Task: estimate the rVV10 result for the W(i)^0 defect in orthorhombic VMo2WSe8 (space group Pmm2, #25) (supercell of 24 atoms).
Answer: electronic DOS in a window of about ±0.4 eV centered on the Fermi energy 0.330 states/eV per atom, near-E_F spin polarization 17.26 %, cell spin magnetic moment 3.946 μB and largest on-site spin moment 1.714 μB

Q: What does PBEsol give for the tetragonal InNb5 (110) surface (space group P4/mmm, #123) (slab thickness = 7.2 Å)?
A: The surface energy per unit area is 2.16 J/m^2.